When the (110) face of Rb3InBi2 [Ibam, No. 72] is calculated with r2SCAN+rVV10, the γ_surf is 0.28 J/m².

When the (211) face of TiNiZn2 [Fm-3m, No. 225] (nonmagnetic calculation) is calculated with r2SCAN meta-GGA, the γ_surf is 1.63 J/m².

When the (010) face of Li2SnSeS2 [Cmc2_1, No. 36] is calculated with r2SCAN meta-GGA, the γ_surf is 0.38 J/m².

When the (012) face of TaS5 [P2_1/m, No. 11] is calculated with r2SCAN+D4, the γ_surf is 0.12 J/m².